Computed values

WV4 in I4/m, -1% biaxial strain in the (001) plane; DFT (r2SCAN); volume 13.7 Å³/atom